DFT-LDA predicts that tetragonal Ni1 P1 Ti4 [P4/mcc] (+1.5% biaxial strain in the (100) plane) has a density of electronic states g(E) within roughly 0.4 eV on either side of the Fermi level of 1.053 states/eV per atom.
r2SCAN+D3(BJ) predicts that GaSb [Cmcm] (on the lattice of InSb) has a density of electronic states g(E) within roughly 0.4 eV on either side of the Fermi level of 0.427 states/eV per atom.
PBE+D3(BJ) predicts that trigonal I1 In2 P1 [P3m1] (+1.6% biaxial strain in the (0001) plane) has a density of electronic states g(E) within roughly 0.4 eV on either side of the Fermi level of 0.224 states/eV per atom, a strain-induced change in total energy of 3.202 meV atom⁻¹ and a mean in-plane stress σ∥ (positive = tensile) of 1.120 GPa.
r2SCAN+rVV10 gives orthorhombic Ge1 Si5 W10 [Fmm2] (+1.2% uniaxial strain along [010]) a density of electronic states g(E) within roughly 0.4 eV on either side of the Fermi level of 0.521 states/eV per atom.
GGA-PBE predicts that hexagonal Nb1 S1 Se1 [P6̄m2] (remark: doubtful) has a density of electronic states g(E) within roughly 0.4 eV on either side of the Fermi level of 0.692 states/eV per atom.
r²SCAN gives hexagonal Mo3 N7 W4 [P6̄m2] (P-6m2 order with 21% unlike pairs) a density of electronic states g(E) within roughly 0.4 eV on either side of the Fermi level of 0.540 states/eV per atom.
rSCAN predicts that monoclinic Mo1 Nb1 Si8 Ti2 Zr4 [Cm] (-2.4% uniaxial strain along [010]) has a density of electronic states g(E) within roughly 0.4 eV on either side of the Fermi level of 0.454 states/eV per atom.
GGA-PBE predicts that pyrite-type osmium diselenide (-3.6% biaxial strain in the (001) plane, other dimensions held) has a density of electronic states g(E) within roughly 0.4 eV on either side of the Fermi level of 0.075 states/eV per atom.
GGA-PBEsol gives rhombohedral Ag4 Ba1 Bi4 Hf2 Sr1 [R3m] (remark: doubtful) a density of electronic states g(E) within roughly 0.4 eV on either side of the Fermi level of 0.546 states/eV per atom.
DFT-LDA gives SiWO5 [Pmmm] (at 8 GPa) a density of electronic states g(E) within roughly 0.4 eV on either side of the Fermi level of 0.346 states/eV per atom.
r²SCAN predicts that HfTi6C7 [R-3m] has a density of electronic states g(E) within roughly 0.4 eV on either side of the Fermi level of 0.140 states/eV per atom.
rev-vdW-DF2 gives trigonal N6 Nb3 Ti2 Zr1 [P3m1] a density of electronic states g(E) within roughly 0.4 eV on either side of the Fermi level of 0.415 states/eV per atom.
DFT-LDA predicts that tetragonal Ir1 Mn1 [P4/mmm] has a density of electronic states g(E) within roughly 0.4 eV on either side of the Fermi level of 1.019 states/eV per atom and a maximum spin magnetic moment on a single atom of 1.414 μB.
GGA-PBEsol gives orthorhombic Cr3 N6 Nb2 W1 [Cmmm] (on the lattice of Ti3Nb2WN6) a density of electronic states g(E) within roughly 0.4 eV on either side of the Fermi level of 0.534 states/eV per atom, a spin polarization ratio near the Fermi energy of 7.18 % and a maximum spin magnetic moment on a single atom of 2.241 μB.
rSCAN gives rhombohedral Al10 Nb1 W1 [R3̄] (-2% uniaxial strain along [0001]) a density of electronic states g(E) within roughly 0.4 eV on either side of the Fermi level of 0.185 states/eV per atom.
DFT-LDA predicts that monoclinic Co1 O2 Zn1 [Cm] has a density of electronic states g(E) within roughly 0.4 eV on either side of the Fermi level of 0.673 states/eV per atom and a maximum spin magnetic moment on a single atom of 2.070 μB.
optB88-vdW predicts that orthorhombic trinickel boride [Pnma] (at 6 GPa) has a density of electronic states g(E) within roughly 0.4 eV on either side of the Fermi level of 0.884 states/eV per atom.
PBE+D3(BJ) gives monoclinic Mo1 Sn1 Te4 [P2₁/m] a density of electronic states g(E) within roughly 0.4 eV on either side of the Fermi level of 0.617 states/eV per atom.
PBE+rVV10L gives orthorhombic Ag5 Ir5 Na1 Y1 [Cmm2] (at 6 GPa) a density of electronic states g(E) within roughly 0.4 eV on either side of the Fermi level of 0.620 states/eV per atom.
vdW-DF2 predicts that orthorhombic Mo3 Re1 S8 [Imm2] (+2% biaxial strain in the (010) plane, other dimensions held) has a density of electronic states g(E) within roughly 0.4 eV on either side of the Fermi level of 0.346 states/eV per atom.
GGA-PBEsol gives AgCuAs2S2 [Pmn21] (-1.5% uniaxial strain along [100]) a density of electronic states g(E) within roughly 0.4 eV on either side of the Fermi level of 0.085 states/eV per atom, a strain-induced change in total energy of 0.847 meV atom⁻¹ and a uniaxial stress (+ tensile, − compressive) of -0.856 GPa.
DFT-LDA gives trigonal Mo1 S4 Ta1 [P3̄m1] a density of electronic states g(E) within roughly 0.4 eV on either side of the Fermi level of 0.321 states/eV per atom.
GGA-PBE gives monoclinic As8 Nb1 Ta1 W2 [Cm] (-3% biaxial strain in the (100) plane) a density of electronic states g(E) within roughly 0.4 eV on either side of the Fermi level of 0.313 states/eV per atom.
DFT-LDA gives hexagonal Mo3 S8 Ta1 [P6̄m2] (-1% biaxial strain in the (0001) plane) a density of electronic states g(E) within roughly 0.4 eV on either side of the Fermi level of 0.173 states/eV per atom.
GGA-PBEsol gives Ta3CP2 [Amm2] a density of electronic states g(E) within roughly 0.4 eV on either side of the Fermi level of 0.386 states/eV per atom.
GGA-PBE gives monoclinic Nb2 S8 Ti1 V1 [Cm] a density of electronic states g(E) within roughly 0.4 eV on either side of the Fermi level of 0.456 states/eV per atom, a spin polarization ratio near the Fermi energy of 18.92 % and a maximum spin magnetic moment on a single atom of 0.842 μB.
SCAN predicts that orthorhombic O8 Ti1 V1 W2 [Pmmm] (-1.5% biaxial strain in the (001) plane) (remark: doubtful) has a density of electronic states g(E) within roughly 0.4 eV on either side of the Fermi level of 0.556 states/eV per atom.
PBE+rVV10L gives monoclinic Ag1 Al6 Hf4 Zn1 [C2/m] (+4.5% shear strain between [010] and [100]) a density of electronic states g(E) within roughly 0.4 eV on either side of the Fermi level of 0.562 states/eV per atom.
GGA-PBEsol gives tetragonal Nb1 O4 Ti1 [P4̄2₁m] (remark: doubtful) a density of electronic states g(E) within roughly 0.4 eV on either side of the Fermi level of 0.538 states/eV per atom.
r2SCAN+D3(BJ) predicts that trigonal Mo3 Nb1 S5 Se3 [P3m1] has a density of electronic states g(E) within roughly 0.4 eV on either side of the Fermi level of 0.229 states/eV per atom.
PW91 predicts that trigonal C1 Ge5 Si6 [P3m1] has a density of electronic states g(E) within roughly 0.4 eV on either side of the Fermi level of 0.079 states/eV per atom.
PBE+D3(BJ) predicts that monoclinic Se4 Ta1 W1 [C2/m] (-1.5% biaxial strain in the (100) plane) (remark: doubtful) has a density of electronic states g(E) within roughly 0.4 eV on either side of the Fermi level of 0.458 states/eV per atom.